Calculated properties

Sc2InAl2GaN6 in Pm by optB88-vdW (remark: doubtful: it includes the strain energy of another functional's geometry) → ΔH_mix relative to Sc2InGa3N6 (Pm) and Sc2InAl3N6 (Pm) 11.46 meV per atom